Computed values

Calculations on one Na atom on free-standing pristine monolayer InSe with HSE06+rVV10 on r²SCAN+rVV10 geometries (remark: not checked against measurements) yield an Eb for penetration through the sheet, from the landing site of 2.39 eV. Calculations on one Hf atom on a free-standing 1H-WS₂ monolayer with an S tetravacancy, two adjacent sites vacant in both the top and bottom faces with rev-vdW-DF2 on r²SCAN+rVV10 geometries (remark: not checked against measurements; leaving the opening costs more) yield an Eb for penetration through the sheet, from the landing site of 3.51 eV. With r²SCAN+rVV10, we obtain for one V atom on free-standing monolayer 1H-WS2 with one W vacancy (remark: not checked against measurements; a trap on the path costs more to leave; leaving the opening costs more) an Eb for penetration through the sheet, from the landing site of 0.01 eV. Calculations on one Cu atom on free-standing pristine graphene, at 6% biaxial tension with RPBE on r²SCAN+rVV10 geometries (remark: not checked against measurements) yield an Eb for penetration through the sheet, from the landing site of 5.17 eV. Calculations on Cs single atom + V_S(top) + V_S(bottom), same column, in free-standing 1H-MoS₂ monolayer with rev-vdW-DF2 on r²SCAN+rVV10 geometries (remark: not checked against measurements; assumes that the spin changes freely) yield an Eb for penetration through the sheet, from the landing site of 8.78 eV. Calculations on W adatom on free-standing graphene with a divacancy having 4 edge C atoms substituted by N with RPBE on r²SCAN+rVV10 geometries (remark: not checked against measurements; leaving the opening costs more) yield an Eb for penetration through the sheet, from the landing site of 0.67 eV. With r²SCAN+rVV10 on rev-vdW-DF2 geometries, we obtain for Cr (single atom) / free-standing pristine 1L 1H-TaS₂ (remark: not checked against measurements; assumes that the spin changes freely; noisy, as this method makes the sheet falsely magnetic) an Eb for penetration through the sheet, from the landing site of 3.73 eV. With r²SCAN+rVV10, we obtain for Ti adatom on a free-standing 1H-MoSe₂ monolayer containing a single top-layer Se vacancy (remark: not checked against measurements; from below, a trap on the path costs more to leave) a penetration barrier from above, relative to the landing site of 3.65 eV and a crossing barrier from the lower face to the upper face, with the landed adatom as initial state of 1.04 eV. With r²SCAN+rVV10, we obtain for single Au atom on free-standing monolayer 1H-WS₂ with a V_WS3 vacancy complex (one W and three neighbouring S, cut from the upper face) (remark: not checked against measurements; from below, a trap on the path costs more to leave; leaving the opening costs more) a penetration barrier from above, relative to the landing site of 0.39 eV and a crossing barrier from the lower face to the upper face, with the landed adatom as initial state of 0.31 eV. Calculations on one Ir atom on free-standing monolayer 1H-MoS2 with three empty S columns about one ring with HSE06+rVV10 on r²SCAN+rVV10 geometries (remark: not checked against measurements; may not be converged; leaving the opening costs more) yield an Eb for penetration through the sheet, from the landing site of 0.54 eV and a through-sheet diffusion barrier from the deepest site of 0.62 eV. With rev-vdW-DF2 on r²SCAN+rVV10 geometries, we obtain for one lithium atom on an unsupported 1H-WS₂ monolayer with two neighbouring sulfur vacancies on the upper side (remark: not checked against measurements) a penetration barrier from above, relative to the landing site of 5.15 eV and a crossing barrier from the lower face to the upper face, with the landed adatom as initial state of 5.08 eV. Calculations on Mn single atom + V_S(top) in free-standing 1T-PtS₂ monolayer with rev-vdW-DF2 on r²SCAN+rVV10 geometries (remark: not checked against measurements; from below, a trap on the path costs more to leave) yield a penetration barrier from above, relative to the landing site of 1.86 eV and a crossing barrier from the lower face to the upper face, with the landed adatom as initial state of 1.18 eV. Calculations on a single Sr atom on free-standing graphene with a V4 pore formed by removing a C atom together with its three nearest neighbours, 6 rim atoms each capped by one H with rev-vdW-DF2 on r²SCAN+rVV10 geometries (remark: not checked against measurements; leaving the opening costs more) yield an Eb for penetration through the sheet, from the landing site of 0.90 eV. Calculations on single iridium adatom on suspended monolayer PtS₂ (1T polytype) without defects with rev-vdW-DF2 on r²SCAN+rVV10 geometries (remark: not checked against measurements; a trap on the path costs more to leave) yield an Eb for penetration through the sheet, from the landing site of 1.99 eV. With r²SCAN+rVV10, we obtain for one Rh atom on free-standing monolayer 1H-MoS2 with one S vacancy in the upper face (remark: not checked against measurements) a penetration barrier from above, relative to the landing site of 4.95 eV and a crossing barrier from the lower face to the upper face, with the landed adatom as initial state of 3.27 eV. Calculations on one copper atom on an unsupported 1H-WSe₂ monolayer with two neighbouring selenium vacancies on the upper side with r²SCAN+rVV10 (remark: not checked against measurements) yield a penetration barrier from above, relative to the landing site of 2.97 eV and a crossing barrier from the lower face to the upper face, with the landed adatom as initial state of 1.35 eV.